compound; system; theory; remark; point-defect segregation energy from bulk WSi2 (negative if exothermic) [eV]
diffusion of the Si self-interstitial along the (211) twin boundary in C11b WSi2; -; r2SCAN; not checked against measurements; -4.50
diffusion of the interstitial C along the coincidence interface of tetragonal WSi2(110) with Ti-terminated TiN(111); domain-matched at 4:9 surface unit cells, 0.2° twist, TiN carrying strains of 1.2% and 0.4%; PBEsol; "the same calculation in r2SCAN missed its lab check; an idealized interface"; -3.59
diffusion of the Si self-interstitial along the coincidence interface of tetragonal WSi2(110) with Ta-terminated WC-type TaN(0001); matched at 4:9 surface cells, rotated by 0.2°, TaN strained by 3.1% and 2.3%; RPBE; "the same calculation in r2SCAN missed its lab check; an idealized interface"; -3.12